First-principles data

formula & space group & theory & result \\
\hline
KGePo3 & #2 & r2SCAN+rVV10 & Po 6p orbital occupancy per atom 4.3; Po 6p-band center vs. VBM (occupied states) -2.22 eV \\
CuCdPtO4 & Imma & r2SCAN+U & O 2p orbital occupancy per atom 5.1; O 2p-band center vs. VBM (occupied states) -3.76 eV \\